First-principles data

Q: What does optB86b-vdW give for In$_{2}$AsAl$_{2}$P$_{5}$ in I-4m2, #119?
A: The density of states within about 0.2 eV of the Fermi level is 0.104 states/eV per atom.

Q: What does evGW0@PBEsol give for BaPd$_{2}$S$_{4}$ in P2$_{1}$/m, #11 (+1.6% biaxial strain in the (001) plane)?
A: The calculated band gap is 1.73 eV.

Task: estimate the r2SCAN result for ordered Hf$_{0.25}$Ti$_{0.75}$Si in Pmmm, #47 (-3% uniaxial strain along [100]).
Answer: density of states within about 0.2 eV of the Fermi level 0.555 states/eV per atom, energy relative to the unstrained cell 6.700 meV/atom and uniaxial stress, positive in tension -4.713 GPa

Task: estimate the HSE06 result for Cd$_{3}$STe$_{2}$ in Imm2, #44 (-2% biaxial strain in the (001) plane).
Answer: calculated smallest direct gap 1.095 eV